{"formula": "BaBi3Sb", "sg": "P-1", "xc": "r2SCAN+rVV10", "EFG tensor eigenvalue V_zz for Ba [×10²¹ V/m²]": -5.33, "Ba-site field-gradient asymmetry parameter": 0.75, "modulus of the barium nuclear quadrupole coupling e²Qq/h [MHz]": 30.4, "maximum barium nuclear quadrupole resonance (NQR) frequency [MHz]": 16.6, "EFG tensor eigenvalue V_zz for Sb [×10²¹ V/m²]": -38.6, "Sb-site field-gradient asymmetry parameter": 0.35}
{"formula": "YRuPd2B", "sg": "P4/mmm", "xc": "r²SCAN", "EFG tensor eigenvalue V_zz for Pd [×10²¹ V/m²]": 7.25, "Pd-site field-gradient asymmetry parameter": 0.80, "modulus of the palladium nuclear quadrupole coupling e²Qq/h [MHz]": 116, "maximum palladium nuclear quadrupole resonance (NQR) frequency [MHz]": 31.6, "EFG tensor eigenvalue V_zz for B [×10²¹ V/m²]": -0.45, "B-site field-gradient asymmetry parameter": 0.00}
{"formula": "MnV5(PO4)6", "sg": "P1", "xc": "r2SCAN+U", "EFG tensor eigenvalue V_zz for Mn [×10²¹ V/m²]": 3.92, "Mn-site field-gradient asymmetry parameter": 0.07, "modulus of the manganese nuclear quadrupole coupling e²Qq/h [MHz]": 31.2, "maximum manganese nuclear quadrupole resonance (NQR) frequency [MHz]": 9.36}
{"formula": "Mg14ZnNiO16", "sg": "P4/mmm", "xc": "r2SCAN+U", "EFG tensor eigenvalue V_zz for Zn [×10²¹ V/m²]": -0.35, "Zn-site field-gradient asymmetry parameter": 0.00, "modulus of the zinc nuclear quadrupole coupling e²Qq/h [MHz]": 1.03, "maximum zinc nuclear quadrupole resonance (NQR) frequency [MHz]": 0.309, "EFG tensor eigenvalue V_zz for Ni [×10²¹ V/m²]": 0.29, "Ni-site field-gradient asymmetry parameter": 0.00}
{"formula": "SrSnGe", "sg": "P63/mmc", "xc": "r²SCAN", "EFG tensor eigenvalue V_zz for Sn [×10²¹ V/m²]": -10.2, "Sn-site field-gradient asymmetry parameter": 0.00, "EFG tensor eigenvalue V_zz for Ge [×10²¹ V/m²]": -3.23, "Ge-site field-gradient asymmetry parameter": 0.00, "modulus of the germanium nuclear quadrupole coupling e²Qq/h [MHz]": 15.3, "maximum germanium nuclear quadrupole resonance (NQR) frequency [MHz]": 2.55}
{"formula": "YCo3Al2", "sg": "P6/mmm", "xc": "r²SCAN", "EFG tensor eigenvalue V_zz for Y [×10²¹ V/m²]": 0.80, "Y-site field-gradient asymmetry parameter": 0.00, "EFG tensor eigenvalue V_zz for Co [×10²¹ V/m²]": 4.91, "Co-site field-gradient asymmetry parameter": 0.13, "modulus of the cobalt nuclear quadrupole coupling e²Qq/h [MHz]": 49.9, "maximum cobalt nuclear quadrupole resonance (NQR) frequency [MHz]": 10.7}
{"formula": "Y2WCoSi2C", "sg": "Cm", "xc": "r²SCAN", "EFG tensor eigenvalue V_zz for C [×10²¹ V/m²]": -3.18, "C-site field-gradient asymmetry parameter": 0.31}
{"formula": "Ti2VTe4", "sg": "Cm", "xc": "r²SCAN", "EFG tensor eigenvalue V_zz for V [×10²¹ V/m²]": -1.12, "V-site field-gradient asymmetry parameter": 0.72, "modulus of the vanadium nuclear quadrupole coupling e²Qq/h [MHz]": 1.41, "maximum vanadium nuclear quadrupole resonance (NQR) frequency [MHz]": 0.285}
{"formula": "ZrTiCu", "sg": "P4/mmm", "xc": "r²SCAN", "EFG tensor eigenvalue V_zz for Zr [×10²¹ V/m²]": -2.73, "Zr-site field-gradient asymmetry parameter": 0.00, "modulus of the zirconium nuclear quadrupole coupling e²Qq/h [MHz]": 11.6, "maximum zirconium nuclear quadrupole resonance (NQR) frequency [MHz]": 3.48, "EFG tensor eigenvalue V_zz for Ti [×10²¹ V/m²]": 0.29, "Ti-site field-gradient asymmetry parameter": 0.00}
{"formula": "KAgAl2Br8", "sg": "P-3", "xc": "r2SCAN+rVV10", "EFG tensor eigenvalue V_zz for K [×10²¹ V/m²]": 0.048, "K-site field-gradient asymmetry parameter": 0.00, "modulus of the potassium nuclear quadrupole coupling e²Qq/h [MHz]": 0.070, "maximum potassium nuclear quadrupole resonance (NQR) frequency [MHz]": 0.035, "EFG tensor eigenvalue V_zz for Ag [×10²¹ V/m²]": -1.08, "Ag-site field-gradient asymmetry parameter": 0.00}
{"formula": "Sr2MnCu3As4", "sg": "P-4m2", "xc": "r²SCAN", "EFG tensor eigenvalue V_zz for Sr [×10²¹ V/m²]": 1.05, "Sr-site field-gradient asymmetry parameter": 0.04, "modulus of the strontium nuclear quadrupole coupling e²Qq/h [MHz]": 7.72, "maximum strontium nuclear quadrupole resonance (NQR) frequency [MHz]": 1.29, "EFG tensor eigenvalue V_zz for Mn [×10²¹ V/m²]": 0.42, "Mn-site field-gradient asymmetry parameter": 0.00}
{"formula": "SnIrS", "sg": "P21/c", "xc": "r²SCAN", "EFG tensor eigenvalue V_zz for Sn [×10²¹ V/m²]": -35.8, "Sn-site field-gradient asymmetry parameter": 0.19, "EFG tensor eigenvalue V_zz for S [×10²¹ V/m²]": 2.40, "S-site field-gradient asymmetry parameter": 0.73, "modulus of the sulfur nuclear quadrupole coupling e²Qq/h [MHz]": 4.03, "maximum sulfur nuclear quadrupole resonance (NQR) frequency [MHz]": 2.19}
{"formula": "SmCo3Ga2", "sg": "P6/mmm", "xc": "r²SCAN", "EFG tensor eigenvalue V_zz for Ga [×10²¹ V/m²]": -9.59, "Ga-site field-gradient asymmetry parameter": 0.77, "modulus of the gallium nuclear quadrupole coupling e²Qq/h [MHz]": 39.7, "maximum gallium nuclear quadrupole resonance (NQR) frequency [MHz]": 21.7}
{"formula": "Hf4MoZn3", "sg": "P4/mmm", "xc": "r²SCAN", "EFG tensor eigenvalue V_zz for Mo [×10²¹ V/m²]": 11.1, "Mo-site field-gradient asymmetry parameter": 0.00, "modulus of the molybdenum nuclear quadrupole coupling e²Qq/h [MHz]": 5.89, "maximum molybdenum nuclear quadrupole resonance (NQR) frequency [MHz]": 1.77}
{"formula": "La2Rh2Ga", "sg": "Cmce", "xc": "r²SCAN", "EFG tensor eigenvalue V_zz for La [×10²¹ V/m²]": -8.81, "La-site field-gradient asymmetry parameter": 0.14, "modulus of the lanthanum nuclear quadrupole coupling e²Qq/h [MHz]": 43.9, "maximum lanthanum nuclear quadrupole resonance (NQR) frequency [MHz]": 9.38, "EFG tensor eigenvalue V_zz for Rh [×10²¹ V/m²]": -10.4, "Rh-site field-gradient asymmetry parameter": 0.32}
{"formula": "Cs2Ac2HfSe6", "sg": "C2/m", "xc": "r2SCAN+rVV10", "EFG tensor eigenvalue V_zz for Cs [×10²¹ V/m²]": -9.21, "Cs-site field-gradient asymmetry parameter": 0.31, "modulus of the cesium nuclear quadrupole coupling e²Qq/h [MHz]": 0.764, "maximum cesium nuclear quadrupole resonance (NQR) frequency [MHz]": 0.162, "EFG tensor eigenvalue V_zz for Ac [×10²¹ V/m²]": 13.9, "Ac-site field-gradient asymmetry parameter": 0.08}
{"formula": "Fe5Co6Zn", "sg": "Immm", "xc": "r²SCAN", "EFG tensor eigenvalue V_zz for Zn [×10²¹ V/m²]": -0.58, "Zn-site field-gradient asymmetry parameter": 0.14, "modulus of the zinc nuclear quadrupole coupling e²Qq/h [MHz]": 1.70, "maximum zinc nuclear quadrupole resonance (NQR) frequency [MHz]": 0.508}
{"formula": "Y2Cu3Al", "sg": "Fmmm", "xc": "r²SCAN", "EFG tensor eigenvalue V_zz for Al [×10²¹ V/m²]": 2.82, "Al-site field-gradient asymmetry parameter": 0.21, "modulus of the aluminum nuclear quadrupole coupling e²Qq/h [MHz]": 9.99, "maximum aluminum nuclear quadrupole resonance (NQR) frequency [MHz]": 2.97}
{"formula": "BaAu4SnSb2", "sg": "P4/mmm", "xc": "r2SCAN+rVV10", "EFG tensor eigenvalue V_zz for Ba [×10²¹ V/m²]": -4.10, "Ba-site field-gradient asymmetry parameter": 0.00, "modulus of the barium nuclear quadrupole coupling e²Qq/h [MHz]": 23.4, "maximum barium nuclear quadrupole resonance (NQR) frequency [MHz]": 11.7, "EFG tensor eigenvalue V_zz for Sb [×10²¹ V/m²]": 19.5, "Sb-site field-gradient asymmetry parameter": 0.00}
{"formula": "Pd6AlSe2", "sg": "I4mm", "xc": "r²SCAN", "EFG tensor eigenvalue V_zz for Al [×10²¹ V/m²]": -0.39, "Al-site field-gradient asymmetry parameter": 0.00, "modulus of the aluminum nuclear quadrupole coupling e²Qq/h [MHz]": 1.37, "maximum aluminum nuclear quadrupole resonance (NQR) frequency [MHz]": 0.410}
{"formula": "Gd3GaO6", "sg": "Cmc21", "xc": "r²SCAN", "EFG tensor eigenvalue V_zz for Ga [×10²¹ V/m²]": -4.36, "Ga-site field-gradient asymmetry parameter": 0.39, "modulus of the gallium nuclear quadrupole coupling e²Qq/h [MHz]": 18.0, "maximum gallium nuclear quadrupole resonance (NQR) frequency [MHz]": 9.23}
{"formula": "Hg2AsCl2", "sg": "C2/m", "xc": "r2SCAN+rVV10", "EFG tensor eigenvalue V_zz for As [×10²¹ V/m²]": 10.8, "As-site field-gradient asymmetry parameter": 0.07, "modulus of the arsenic nuclear quadrupole coupling e²Qq/h [MHz]": 81.6, "maximum arsenic nuclear quadrupole resonance (NQR) frequency [MHz]": 40.8}
{"formula": "C18H17N3OS", "sg": "P-1", "xc": "r2SCAN+rVV10", "EFG tensor eigenvalue V_zz for O [×10²¹ V/m²]": -14.4, "O-site field-gradient asymmetry parameter": 0.15, "modulus of the oxygen nuclear quadrupole coupling e²Qq/h [MHz]": 8.89, "maximum oxygen nuclear quadrupole resonance (NQR) frequency [MHz]": 2.66, "EFG tensor eigenvalue V_zz for S [×10²¹ V/m²]": 16.0, "S-site field-gradient asymmetry parameter": 0.61}
{"formula": "Sr3YCr2O8", "sg": "P1", "xc": "r2SCAN+U", "EFG tensor eigenvalue V_zz for Y [×10²¹ V/m²]": -7.40, "Y-site field-gradient asymmetry parameter": 0.42}
{"formula": "ScZr2TiN4", "sg": "P2/m", "xc": "r²SCAN", "EFG tensor eigenvalue V_zz for Sc [×10²¹ V/m²]": 0.44, "Sc-site field-gradient asymmetry parameter": 0.33, "modulus of the scandium nuclear quadrupole coupling e²Qq/h [MHz]": 2.31, "maximum scandium nuclear quadrupole resonance (NQR) frequency [MHz]": 0.490, "EFG tensor eigenvalue V_zz for Ti [×10²¹ V/m²]": -0.48, "Ti-site field-gradient asymmetry parameter": 0.53}
{"formula": "NaAgMoBr6", "sg": "P-31c", "xc": "r2SCAN+U+rVV10", "EFG tensor eigenvalue V_zz for Mo [×10²¹ V/m²]": 13.1, "Mo-site field-gradient asymmetry parameter": 0.00, "modulus of the molybdenum nuclear quadrupole coupling e²Qq/h [MHz]": 6.99, "maximum molybdenum nuclear quadrupole resonance (NQR) frequency [MHz]": 2.10, "EFG tensor eigenvalue V_zz for Br [×10²¹ V/m²]": 28.0, "Br-site field-gradient asymmetry parameter": 0.29}
{"formula": "MnPd3Au2", "sg": "Cmmm", "xc": "r²SCAN", "EFG tensor eigenvalue V_zz for Mn [×10²¹ V/m²]": 0.53, "Mn-site field-gradient asymmetry parameter": 0.27, "modulus of the manganese nuclear quadrupole coupling e²Qq/h [MHz]": 4.26, "maximum manganese nuclear quadrupole resonance (NQR) frequency [MHz]": 1.26}
{"formula": "La2InGa2", "sg": "P4/mbm", "xc": "r²SCAN", "EFG tensor eigenvalue V_zz for La [×10²¹ V/m²]": 6.53, "La-site field-gradient asymmetry parameter": 0.69, "modulus of the lanthanum nuclear quadrupole coupling e²Qq/h [MHz]": 32.6, "maximum lanthanum nuclear quadrupole resonance (NQR) frequency [MHz]": 6.62, "EFG tensor eigenvalue V_zz for In [×10²¹ V/m²]": -6.17, "In-site field-gradient asymmetry parameter": 0.00}
{"formula": "Sr2Cu3O5", "sg": "Cmmm", "xc": "r²SCAN", "EFG tensor eigenvalue V_zz for Sr [×10²¹ V/m²]": -5.25, "Sr-site field-gradient asymmetry parameter": 0.02, "modulus of the strontium nuclear quadrupole coupling e²Qq/h [MHz]": 38.7, "maximum strontium nuclear quadrupole resonance (NQR) frequency [MHz]": 6.46}
{"formula": "MgPdPt4", "sg": "P21/m", "xc": "r²SCAN", "EFG tensor eigenvalue V_zz for Mg [×10²¹ V/m²]": -0.38, "Mg-site field-gradient asymmetry parameter": 0.63, "modulus of the magnesium nuclear quadrupole coupling e²Qq/h [MHz]": 1.82, "maximum magnesium nuclear quadrupole resonance (NQR) frequency [MHz]": 0.512, "EFG tensor eigenvalue V_zz for Pd [×10²¹ V/m²]": 3.87, "Pd-site field-gradient asymmetry parameter": 0.93}
{"formula": "Ti2VZnN", "sg": "P4/mmm", "xc": "r²SCAN", "EFG tensor eigenvalue V_zz for Ti [×10²¹ V/m²]": -8.00, "Ti-site field-gradient asymmetry parameter": 0.16, "modulus of the titanium nuclear quadrupole coupling e²Qq/h [MHz]": 47.8, "maximum titanium nuclear quadrupole resonance (NQR) frequency [MHz]": 10.2, "EFG tensor eigenvalue V_zz for V [×10²¹ V/m²]": -10.2, "V-site field-gradient asymmetry parameter": 0.00}
{"formula": "RbFe2Te3", "sg": "Cmcm", "xc": "r2SCAN+rVV10", "EFG tensor eigenvalue V_zz for Rb [×10²¹ V/m²]": 0.82, "Rb-site field-gradient asymmetry parameter": 0.46, "modulus of the rubidium nuclear quadrupole coupling e²Qq/h [MHz]": 2.66, "maximum rubidium nuclear quadrupole resonance (NQR) frequency [MHz]": 1.38, "EFG tensor eigenvalue V_zz for Fe [×10²¹ V/m²]": 3.92, "Fe-site field-gradient asymmetry parameter": 0.43}